crystal & case & functional & remark & isotropic component of the aluminum-27 hyperfine interaction [MHz] & ²⁷Al anisotropic hyperfine constant b (A∥ = a + 2b) [MHz] \\
\hline
2H-aluminum nitride & complex of C substituting for N and O substituting for N, charge +1, spin 1/2, about C1 symmetry, nucleus: Al with 2 N at 1.86 to 1.87 Å, 1 C at 1.91 Å and 1 O at 1.96 Å, 1.91 Å from the atom with the most spin & PBEsol on HSE06 geometries & the isotropic part lacks core polarization & -26.8 & 0.69 \\
alpha-aluminium oxide & complex of Ga substituting for Al and a vacancy on the Al sublattice, charge -1, spin 1, about C1 symmetry, nucleus: Al with 6 O at 1.83 to 1.96 Å, 1.87 Å from the atom with the most spin & DFT-HSE06 & the isotropic part lacks core polarization & -12.2 & 0.62 \\